Simulation summary

compound  symmetry  case  functional  elastic strain energy [meV/atom]  mean in-plane stress (negative in compression) [GPa]
ordered Hf₀.₅Zr₀.₅S₂  P3̄m1  +1.6% biaxial strain parallel to (0001), zero out-of-plane strain  MACE-MPA-0+D3(BJ) (machine-learned potential)  6.401  2.793
ordered Sn₀.₅Ge₀.₅O  P4/nmm  +1.5% biaxial strain parallel to (001), zero out-of-plane strain  rev-vdW-DF2  3.799  2.760
SnGeSi  Cm  +2.4% biaxial strain parallel to (100), zero out-of-plane strain  PET-OMat-S (machine-learned potential)  11.16  2.697
In₂Ga₂SSe₃  R3m  +1.6% (0001) biaxial strain  PBE+D3(BJ)  3.355  1.331